At the HSE06+D3(BJ) level, Li2CS3 (P21/m) shows a volume of 18.4 Å³ per atom.
At the LDA level, BaCu2Si2N (Fmmm) shows a volume of 15.9 Å³ per atom.